Computed values

MgS in #194, N_S
functional: r²SCAN, against HSE06's band edges
height of N's acceptor level above the valence-band top: 0.86 eV
defect's deepest level, from the nearer band edge: 0.86 eV

Ni11AuSn4Te8 in P63/mmc, (0001) surface
functional: the study of adsorption in HSE06 (starting from r²SCAN's structures)
adsorption energy of COOH by HSE06: -0.32 eV
adsorption energy of HCOO by HSE06: -0.40 eV
adsorption energy of COOH less that of HCOO by HSE06: 0.09 eV

Al14As3P11 in #143
functional: r²SCAN+rVV10
shear modulus: 48 GPa
Young's modulus: 122 GPa

Mn4Al7 in I4/mmm
functional: r²SCAN
volume: 14.4 Å³/atom

DyO(NO3) in #39
functional: rev-vdW-DF2
volume: 12.4 Å³/atom

Ta8CuAu3 in Pmmm
functional: r²SCAN
bulk modulus: 202 GPa

Be6BPO4N4 in #111
functional: r²SCAN+rVV10
density: 3.21 g/cm³
energy above competing phases: 40 meV/atom
cohesive energy: 6.09 eV/atom

PbCu7W8O32 in #1
functional: r²SCAN+U
largest atomic moment: 0.74 μB
magnetisation: 0.02 T
lead of parallel spins over the best other order: -7 meV per magnetic atom

Ba3Sc4O9 in #148, Mg_Sc
functional: r²SCAN, against HSE06's band edges
dopant acceptor level above the valence-band top: 0.74 eV
defect's deepest level, from the nearer band edge: 0.74 eV

(041)-oriented ScNi4Si surface in #65, NM calculation
functional: PBEsol
work function: 4.34 eV

WB6O12 in R-3, compare: mixture
functional: PBEsol
volume in PBEsol: 10.84 Å³ per atom
formation energy in PBEsol: -2.333 eV per atom

Mn2Au2OS3 in #156
functional: r²SCAN
remark: the magnetic order is undecided
net moment: 0.00 μB/atom

Sc2TiO5 in Cmcm
functional: r²SCAN
shear modulus: 70 GPa
Young's modulus: 185 GPa

SbTe2F6 in #2
functional: G0W0 with spin-orbit coupling
theoretical band gap: 2.29 eV

Nd2CuGa3 in #44
functional: r²SCAN
mean energy of a set of vacancies: 1.84 eV

(11-20)-oriented Ga2Se2S surface in #160
functional: r²SCAN+rVV10
surface energy: 0.44 J/m2